DFT results

[rVV10] Hg2Te2SeS3 (Cm) (remark: doubtful: the gap is so narrow that the bands may be inverted): mh* (harmonic average over directions) = 0.612 m₀